Computed values

At the r2SCAN+rVV10 on rescaled rev-vdW-DF2 geometries level, Hf-substituted ScSi(010) (Sc-terminated, one Sc → Hf, site depth 2.6 Å) (setting with b > a > c) (remark: the same calculation in rev-vdW-DF2 missed its lab check on pure metals) shows a substitution energy (Hf taken from solid Hf, Sc returned to solid Sc) of 0.19 eV.
At the rev-vdW-DF2 level, Pt in place of one Ru atom 4.4 Å below the Ru(10-11) surface (remark: this method missed its lab check on pure metals) shows a substitution energy (Pt taken from solid Pt, Ru returned to solid Ru) of -0.02 eV.